Relaxed structures from a DFT study of these cases:
- tetrakis(dimethylamido)molybdenum adsorbed on a disordered RuO2 layer on Ru(0001), with 3.8 OH per nm² (a model of ruthenium's native oxide)
- the reaction O-H* + Mo(NMe2)4 → O-Mo(NMe2)3* + HNMe2 (Mo(NMe2)4 = tetrakis(dimethylamido)molybdenum) on a disordered RuO2 layer on Ru(0001), with 3.8 OH per nm² (a model of ruthenium's native oxide)
- the reaction Mo(NMe2)4 → C8H23MoN4* + H* (by C-H scission; Mo(NMe2)4 = tetrakis(dimethylamido)molybdenum) on a disordered RuO2 layer on Ru(0001), with 3.8 OH per nm² (a model of ruthenium's native oxide)

They can include metastable forms and reference structures, such as a clean host or a free molecule. Learned potentials proposed many of the starting structures, and made any amorphous part.

A slab (H6O35Ru91, net moment 3.3 μB), relaxed in r2SCAN+rVV10 with the first 25 atoms held:
132
Lattice="13.485 0 0 -6.7425 11.6784 0 0 0 30" pbc="T T F"
Ru 1.348 0.779 6
Ru 4.045 0.779 6
Ru 6.742 0.779 6
Ru 9.44 0.779 6
Ru 12.136 0.779 6
Ru 0 3.114 6
Ru 2.697 3.114 6
Ru 5.394 3.114 6
Ru 8.091 3.114 6
Ru 10.788 3.114 6
Ru -1.348 5.45 6
Ru 1.348 5.45 6
Ru 4.045 5.45 6
Ru 6.742 5.45 6
Ru 9.44 5.45 6
Ru -2.697 7.786 6
Ru 0 7.786 6
Ru 2.697 7.786 6
Ru 5.394 7.786 6
Ru 8.091 7.786 6
Ru -4.045 10.121 6
Ru -1.348 10.121 6
Ru 1.348 10.121 6
Ru 4.045 10.121 6
Ru 6.742 10.121 6
Ru 5.387 1.559 8.031
Ru -1.351 3.898 8.045
Ru 1.335 3.901 8.027
Ru 4.028 3.908 8.037
Ru 9.429 3.878 8.009
Ru -2.682 6.225 8.028
Ru -0.02 6.246 8.038
Ru -4.042 8.546 8.042
Ru -1.349 8.571 8.046
Ru 1.353 8.571 8.036
Ru 6.742 8.556 8.018
Ru -5.373 10.916 8.034
Ru -2.702 10.894 8.036
Ru 0.005 1.54 8.071
Ru 10.795 1.54 8.055
Ru 2.667 1.566 8.07
Ru 8.099 1.56 8.079
Ru 6.753 3.88 8.062
Ru 2.728 6.241 8.051
Ru 5.409 6.208 8.074
Ru 8.075 6.236 8.055
Ru 4.073 8.59 8.065
Ru 0.002 10.893 8.056
Ru 2.711 10.881 8.093
Ru 5.397 10.916 8.071
Ru 9.443 5.419 10.04
Ru 1.345 5.528 10.027
Ru 6.672 0.749 10.114
Ru 4.025 0.879 10.102
Ru 5.411 3.085 10.092
Ru 10.722 3.057 10.052
Ru -0.042 3.194 10.079
Ru 2.597 3.189 10.116
Ru 6.772 5.36 10.144
Ru -2.69 7.739 10.095
Ru 5.429 7.693 10.144
Ru -0.017 7.802 10.109
Ru 2.777 7.795 10.101
Ru 8.164 7.778 10.126
Ru 1.254 10.037 10.143
Ru -3.988 10.067 10.104
Ru -1.298 10.133 10.145
Ru 6.832 10.247 10.06
Ru 1.317 0.83 10.21
Ru 9.46 0.832 10.177
Ru 12.186 0.817 10.202
Ru 8.132 3.061 10.201
Ru -1.306 5.442 10.175
Ru 4.102 5.449 10.161
Ru 4.255 10.053 10.278
O 2.612 10.785 11.379
O 9.525 2.437 11.705
O -0.611 4.298 11.788
O -2.756 9.904 11.82
O 6.367 0.628 12.024
O 3.921 1.338 11.989
O 9.546 5.125 11.965
O 1.192 6.117 11.986
O 5.69 7.379 12.045
O 2.24 3.486 12.076
O 8.437 7.653 12.126
O 2.995 7.972 12.072
O 1.275 1.022 12.246
O 11.926 1.116 12.218
Ru 6.808 8.925 12.248
O 5.069 9.957 12.223
O 6.828 4.794 12.268
Ru 6.559 2.547 12.35
Ru 4.111 3.24 12.428
O 4.144 5.274 12.413
Ru 6.513 11.355 12.367
Ru -3.939 11.516 12.352
Ru -3.025 8.067 12.624
Ru -2.127 5.566 12.725
Ru -0.272 7.529 12.673
Ru 1.687 9.391 12.652
Ru -0.842 10.459 12.769
O -5.413 10.255 12.923
Ru 0.872 4.583 13.147
Ru 8.247 5.85 13.232
Ru 2.66 6.465 13.25
Ru 5.774 6.007 13.496
Ru 9.435 2.842 13.622
O 11.111 3.883 13.627
O -1.446 8.72 13.583
H 7.876 0.764 13.726
O 0.754 10.612 13.735
O 7.806 1.738 13.808
Ru 12.084 2.145 13.823
O 5.281 2.728 13.782
O -0.508 5.885 13.793
O -3.413 6.578 13.818
O 1.303 7.862 13.813
O -2.468 11.272 13.864
O 0.185 3.007 14.015
H 4.536 0.489 14.135
O 8.423 4.212 14.231
O 7.161 7.024 14.319
O 12.905 0.314 14.353
O 4.27 7.048 14.399
O 2.29 4.922 14.594
H 0.252 0.444 14.828
O 10.505 1.843 14.77
H 5.715 3.973 14.844
O 5.626 4.924 15.046
H 4.22 6.673 15.292
H 1.861 5.231 15.404
